Q: What does r2SCAN ΔSCF give for a Ga atom (neighbours O at 1.83, 1.88 and 1.88 Å; H at 1.52 Å; nearest metal Ga at 3.03 Å; 1.52 Å from the defect) at interstitial H (charge -1; as H on metal; nearest metals Ga at 1.5 Å, Ga at 2.9 Å, Ga at 2.9 Å, Ga at 3.0 Å and Ga at 3.0 Å) in amorphous-phase Ga₂O₃ (remark: not checked against measurements; a learned potential made the glass; usually not the lowest form at this charge; includes a lasting rearrangement of the glass; without the cell's charged background, about 0.2 eV higher per unit of positive charge)?
A: The Ga 2p binding energy relative to the average for gallium in the defect-free film is -0.31 eV.

Task: estimate the LAK ΔSCF on r2SCAN geometries result for a Ga atom (neighbours O at 1.79, 1.85 and 1.88 Å; H at 1.58 Å; nearest metal Zn at 2.93 Å; 1.58 Å from the defect) at an O vacancy holding one H (charge -1; as H on metal; the missing O was bonded to 2 In and 2 Ga; nearest metals Ga at 2.1 Å, In at 2.4 Å, Ga at 2.4 Å, In at 2.8 Å and In at 3.2 Å) in amorphous InGaZnO4 (cooled at 270 K/ps) (remark: not checked against measurements; a learned potential made the glass; it may ionize in a larger cell; metals trap two of the electrons, and in HSE06 such forms are almost never as stable as charge +1; includes a lasting rearrangement of the glass; without the cell's charged background, about 0.2 eV higher per unit of positive charge).
Answer: Ga 2p binding energy relative to the average for gallium in the defect-free film -0.83 eV

Q: What does LAK ΔSCF on r2SCAN geometries give for a metal with a share of the trapped electrons at an O vacancy (charge 0) in amorphous In-Ga-Zn oxide (In:Ga:Zn = 1:3:2) (remark: not checked against measurements; a learned potential made the glass)?
A: The mean shift in Ga 2p core-electron binding energy (ΔCEBE) across 23 sites where the atom is gallium, measured from that element's average in the defect-free film is -0.37 eV, the lowest Ga 2p binding energy shift among 23 Ga sites with respect to the Ga average in the defect-free film is -0.82 eV, the ΔBE(Ga 2p) relative to the Ga mean in the defect-free film (max of 23 Ga sites) is 0.27 eV, the Ga 2p XPS BE shift variability between sites where the probed atom is Ga (1 SD, n = 23) is 0.25 eV, the mean shift in In 3d core-electron binding energy (ΔCEBE) across 7 sites where the atom is indium, measured from that element's average in the defect-free film is -0.27 eV and the lowest In 3d binding energy shift among 7 In sites with respect to the In average in the defect-free film is -0.56 eV.

Task: estimate the HSE06 ΔSCF on r2SCAN geometries result for a Ga atom (neighbours O at 1.77, 1.86, 1.87 and 1.88 Å; nearest metal In at 2.76 Å; 2.41 Å from the defect) at an O vacancy (charge +2; the missing O was bonded to 2 In and 1 Ga; nearest metals In at 2.3 Å, Ga at 2.4 Å, In at 2.4 Å, In at 2.7 Å and Ga at 3.5 Å) in a-InGaZnO (In:Ga:Zn = 2:1:1) (remark: not checked against measurements; a learned potential made the glass; includes a lasting rearrangement of the glass; without the cell's charged background, about 0.2 eV higher per unit of positive charge).
Answer: Ga 2p binding energy relative to the average for gallium in the defect-free film -0.15 eV

Task: estimate the PBEsol ΔSCF on HSE06 geometries result for a Ga atom (bonded to 4 N at 1.93 to 1.95 Å; 2.4 Å from the defect's centre; 6.1 Å into the GaN from the interface at the Ga face (0001) of GaN) at interstitial H (charge +1; 5.4 Å into the GaN from the interface at the N face (000-1) of GaN) in a stack of epitaxial Al₀.₂₅Ga₀.₇₅N constrained to the in-plane lattice of its GaN(0001) substrate (remark: atoms' shifts narrowly missed their lab check; one small model of the interface; the alloy is an ordered stand-in).
Answer: XPS binding-energy shift of Ga 2p from the same atom's defect-free value 0.37 eV, initial-state part of the defect-induced Ga 2p BE shift (same atom, with vs. without the defect) 0.35 eV and screening part of the defect-induced Ga 2p core-level shift (same atom, with vs. without the defect) 0.02 eV

Q: What does PBEsol ΔSCF on HSE06 geometries give for a Ga atom (bonded to 5 O at 1.82 to 2.16 Å; 0.4 Å into the β-Ga2O3 from the interface) in a stack of amorphous SiO₂ on the (2̄01) surface of β-Ga₂O₃ (remark: atoms' shifts narrowly missed their lab check; one small model of the interface)?
A: The Ga 2p XPS chemical shift from the mean line in the interior of the β-Ga₂O₃ layer is -0.44 eV, the initial-state part of the Ga 2p shift (relative to the mean line inside the β-Ga2O3) is -0.59 eV and the final-state (screening) part of the Ga 2p shift (relative to the mean line inside the β-Ga2O3) is 0.15 eV.

Q: What does r2SCAN ΔSCF give for a Ga atom (with a share of the trapped electrons; neighbours O at 1.89, 1.93 and 1.96 Å; nearest metal In at 2.83 Å; 1.55 Å from the defect) at an O vacancy (charge 0; the missing O was bonded to 1 In, 2 Ga and 1 Zn; nearest metals Ga at 1.5 Å, In at 1.9 Å, Zn at 2.0 Å, Ga at 2.4 Å and In at 3.2 Å) in a-InGaZnO (In:Ga:Zn = 2:1:3) (remark: not checked against measurements; a learned potential made the glass)?
A: The Ga 2p binding energy relative to the average for gallium in the defect-free film is -0.50 eV.

Task: estimate the HSE06 ΔSCF on r2SCAN geometries result for a random atom in a-InGaZnO (In:Ga:Zn = 2:3:1) (defect-free) (remark: not checked against measurements; a learned potential made the glass).
Answer: mean Ga 2p binding energy of 4 sites minus that of all Ga atoms in the defect-free film 0.21 eV, XPS binding-energy shift of Ga 2p from the gallium average in the defect-free film (lowest value among 4 sites) -0.15 eV, highest Ga 2p core-level shift among 4 sites, relative to the mean Ga 2p binding energy of the defect-free film 0.52 eV, 1σ of the Ga 2p CLS (N = 4 sites) 0.28 eV, mean In 3d binding energy of 4 sites minus that of all In atoms in the defect-free film -0.27 eV and XPS binding-energy shift of In 3d from the indium average in the defect-free film (lowest value among 4 sites) -0.65 eV